m-HfO2(-111) fluorinated to 18.3 F atoms/nm², one impact of a neutral 15 eV Ar atom, incident along the normal, aimed at a point 0.1 Å from the highest atom, which is F, on a line that passes 0.08 Å from F 1.8 Å above the top and 0.69 Å from Hf at the top, slab at 0 K, depths below the host's highest atom, negative above it
functional: r²SCAN molecular dynamics
remark: the total energy wasn't well conserved; one trajectory, not a mean
kinetic energy of the projectile (at 108.1 fs): 0.53 eV

clean Mo(110), one impact of a neutral 5 eV Cl atom, incident along the normal, aimed at a point 0.1 Å from the highest Mo atom, on a line that passes 0.10 Å from Mo at the top and 1.47 Å from Mo 2.1 Å below the top, slab at 0 K, depths below the host's highest atom, negative above it
functional: r²SCAN molecular dynamics
remark: one trajectory, not a mean
kinetic energy of the projectile (at 1.3 fs): 7.00 eV
kinetic energy of the projectile (at 11.2 fs): 8.05 eV
kinetic energy of the projectile (at 20.5 fs): 8.54 eV
kinetic energy of the projectile (at 31.4 fs): 0.72 eV
kinetic energy of the projectile (at 37.1 fs): 1.12 eV
kinetic energy of the projectile (at 53.1 fs): 2.98 eV

bare W(100), one impact of a neutral 8 eV He atom, incident along the normal, on a line that passes 0.93 Å from W at the top and 1.44 Å from W 1.5 Å below the top, slab at 0 K, depths below the host's highest atom, negative above it
functional: r²SCAN molecular dynamics
remark: one trajectory, not a mean
kinetic energy of the projectile (at 0.7 fs): 7.97 eV
kinetic energy of the projectile (at 4 fs): 7.90 eV
kinetic energy of the projectile (at 7.3 fs): 7.72 eV
kinetic energy of the projectile (at 10.7 fs): 6.93 eV
kinetic energy of the projectile (at 14.7 fs): 3.13 eV
kinetic energy of the projectile (at 15.4 fs): 3.45 eV

clean Cu(111), one impact of a neutral 50 eV Ar atom, incident along the normal, aimed at a point 0.1 Å from the middle of the widest gap between the top atoms, on a line that passes 1.36 Å from Cu at the top and 1.47 Å from Cu at the top, slab at 0 K, depths below the host's highest atom, negative above it
functional: r²SCAN molecular dynamics
remark: one trajectory, not a mean
kinetic energy of the projectile (at 0.8 fs): 50.03 eV
kinetic energy of the projectile (at 5 fs): 49.93 eV
kinetic energy of the projectile (at 9.2 fs): 49.55 eV
kinetic energy of the projectile (at 13.4 fs): 47.96 eV
kinetic energy of the projectile (at 17.8 fs): 42.09 eV
kinetic energy of the projectile (at 21.6 fs): 30.05 eV

clean Ru(0001), one impact of a neutral 25 eV H atom, incident along the normal, aimed at a point 0.1 Å from the highest Ru atom, on a line that passes 0.10 Å from Ru at the top and 1.48 Å from Ru 2.0 Å below the top, slab at 0 K, depths below the host's highest atom, negative above it
functional: r²SCAN molecular dynamics
remark: the pseudopotentials make the closest collision's repulsion too high; one trajectory, not a mean; leaves out the loss to the electrons, which may be larger
kinetic energy of the projectile (at 5.3 fs): 26.34 eV
kinetic energy of the projectile (at 6.2 fs): 25.04 eV

Br-terminated Si(100)-(2×1) (one Br per dimer atom), one impact of a neutral 15 eV Ar atom, incident along the normal, aimed at a point 0.1 Å from the middle of the widest gap between the top atoms, on a line that passes 1.90 Å from Si 1.2 Å below the top and 0.15 Å from Si 2.5 Å below the top, slab at 0 K, depths below the host's highest atom, negative above it
functional: r²SCAN molecular dynamics
remark: the total energy wasn't well conserved; one trajectory, not a mean
kinetic energy of the projectile (at 661.5 fs): 0.30 eV

(0001) face of graphite, one impact of a neutral 5 eV Ar atom, incident at 45° from the normal, on a line that passes 1.42 Å from C at the top and 0.43 Å from C at the top, slab at 0 K, depths below the host's highest atom, negative above it
functional: r²SCAN molecular dynamics
remark: the total energy wasn't well conserved; one trajectory, not a mean
kinetic energy of the projectile (at 98.8 fs): 2.63 eV
kinetic energy of the projectile (at 117 fs): 2.70 eV
kinetic energy of the projectile (at 135.2 fs): 2.72 eV
kinetic energy of the projectile (at 153.3 fs): 2.72 eV
kinetic energy of the projectile (at 171.5 fs): 2.71 eV

clean Pt(111), one impact of a neutral 14.3 eV Xe atom, incident at 45° from the normal, on a line that passes 1.37 Å from Pt at the top and 0.74 Å from Pt at the top, slab at 0 K, depths below the host's highest atom, negative above it
functional: r²SCAN molecular dynamics
remark: one trajectory, not a mean
kinetic energy of the projectile (at 83.8 fs): 8.01 eV
kinetic energy of the projectile (at 91.5 fs): 7.41 eV
kinetic energy of the projectile (at 147.8 fs): 8.54 eV
kinetic energy of the projectile (at 202.4 fs): 8.76 eV
kinetic energy of the projectile (at 238.6 fs): 8.76 eV
kinetic energy of the projectile (at 293 fs): 8.70 eV